Calculated properties

harmonic transition-state theory on RPBE//rev-vdW-DF2 run on surface reaction between Al(CH3)3Cl* and MoO2Cl* giving Al(CH3)2Cl* and MoO2(CH3)Cl* on molybdenum (321) (remark: close to its periodic image, so may depend on the cell's size; the barrier may be far too high, as the path may not begin at the reactant's lowest pose; only an estimate, as no saddle converged) finished: log10 k_fwd (s⁻¹ per site, unit coverages) at 200 °C = 9.2, log10 k_fwd (s⁻¹ per site, unit coverages) at 300 °C = 9.8, log10 k_fwd (s⁻¹ per site, unit coverages) at 400 °C = 10.3, log10 of the reverse rate constant in s⁻¹ at 300 °C, per site at unit coverages = 4.8
harmonic transition-state theory on rev-vdW-DF2 run on the reaction Si2H6* → 2 SiH3* on Ru(0001) precovered with 5.9 O per nm², 1.02 nm² cell (remark: this method missed its lab check on clean surfaces' barriers; an adsorbate has partly split; it may split as it lands) finished: base-10 logarithm of the forward reaction rate constant in s⁻¹ at 200 °C = 7.2, base-10 logarithm of the forward reaction rate constant in s⁻¹ at 300 °C = 8.2, base-10 logarithm of the forward reaction rate constant in s⁻¹ at 400 °C = 8.9
harmonic transition-state theory on optB88-vdW//rev-vdW-DF2 run on decomposition of surface-bound HCHO to surface-bound CH2 and oxygen adatom on Rh(211) (remark: the same calculation in rev-vdW-DF2 missed its lab check on barriers) finished: base-10 logarithm of the forward reaction rate constant in s⁻¹ at 200 °C = 2.5, base-10 logarithm of the forward reaction rate constant in s⁻¹ at 300 °C = 4.3, base-10 logarithm of the forward reaction rate constant in s⁻¹ at 400 °C = 5.5, log10 of the reverse rate constant in s⁻¹ at 300 °C, per site at unit coverages = 1.4, log₁₀ of the surface reaction probability per collision from the gas phase at 300 °C = -0.4